Simulation summary

Q: What does MACE-MPA-0 (machine-learned potential) give for Rb2NiTe2 (space group Immm) (-1% uniaxial strain along [010]) (remark: without LO-TO splitting)?
A: The highest zone-center phonon is 223 cm-1.

Task: estimate the DFT (PBEsol) result for In2GaAl3P6 (space group Cm) (-2% uniaxial strain along [010]).
Answer: longest distance from Ga to its first shell of neighbours 2.405 Å and mean transverse strain 0.524 %

Task: estimate the DFT (PBE) result for rock-salt LaAs (space group Fm-3m) (-1% biaxial strain in the (110) plane).
Answer: energy relative to the unstrained cell 2.566 meV/atom and mean in-plane stress, positive in tension -1.320 GPa

Q: What does DFT (PBE) give for ZrTiO4 (space group Pmn21) (-0.5% biaxial strain in the (001) plane)?
A: The lattice constant a is 3.126 Å, the lattice constant b is 9.493 Å, the lattice constant c is 4.785 Å, the density is 4.751 g/cm³, the mean distance to the nearest neighbour is 2.002 Å and the shortest distance from Ti to its first shell of neighbours is 1.932 Å.
In experiments on unstrained ZrTiO4 (orthorhombic, Pbcn), the density is 5.15 g/cm³ (theoretical density from unit cell).

Task: estimate the DFT (PBEsol) result for InTh2H4 (space group I4/mcm).
Answer: density of states within about 0.4 eV of the Fermi level 0.285 states/eV per atom, shear modulus (Hill average) 66.26 GPa, Young's modulus (Hill average) 164.0 GPa, elastic constant C11 186.1 GPa, elastic constant C12 64.35 GPa and elastic constant C13 55.41 GPa

Task: estimate the DFT (PBEsol) result for LaC3O6H3 (space group R3m).
Answer: density 3.341 g/cm³, mean distance to the nearest neighbour 1.291 Å, lattice constant a 10.71 Å, lattice constant c 4.110 Å and mean distance from the La site to its 9 nearest neighbours 2.557 Å

Q: What does HSE06@PBE give for molybdenum dioxydibromide (space group Cc) (+4.5% shear strain between [001] and [010])?
A: The calculated smallest direct gap is 2.317 eV.

Task: estimate the SCAN result for β-manganese(II) pyrovanadate (space group C2/m).
Answer: magnetic moment 0.91 μB/atom